First-principles data

Compound & Symmetry & System & Theory & Remark & Result \\
\hline
SrGeP2O8 & C2/m & - & DFT-PBEsol & - & ΔH$_f$ -2.5 eV atom⁻¹ \\
monoclinic Pb$_2$HgO$_2$I$_2$ & C2/m & - & rVV10 & without LO-TO splitting & highest phonon wavenumber at q = 0 (without LO–TO splitting) 467 cm⁻¹ \\
orthorhombic MgZn$_2$Te$_3$ & Cmc2$_1$ & - & DFT (r2SCAN) & without LO-TO splitting & highest phonon wavenumber at q = 0 (without LO–TO splitting) 250 cm⁻¹ \\
tetragonal WO$_3$ & P4/nmm & -2.4% (100) biaxial strain & DFT-PBEsol & - & frequency of the highest optical mode at Γ in the computed cell 1052 cm⁻¹; strain energy 13.49 meV per atom; average in-plane stress (tensile positive) -6.801 GPa \\
hexagonal LaPdSi & P$\bar{6}$m2 & under uniaxial strain of -1.2% in the [1$\bar{1}$00] direction & DFT (r2SCAN) & - & mean atomic volume 22 A^3/atom \\
monoclinic Ca$_2$SnI$_6$ & C2/m & - & rVV10 & - & calculated band gap 2.4 eV \\
monoclinic Ba$_2$TcH$_7$ & Cm & - & PET-OMat-S+D3(BJ) (machine-learned potential) & - & lowest zone-center optical phonon frequency (negative if imaginary) 88.55 cm⁻¹ \\
hexagonal ZrAl$_2$ & P6/mmm & - & CHGNet 0.3.0 (machine-learned potential) & - & mean atomic volume 18 A^3/atom \\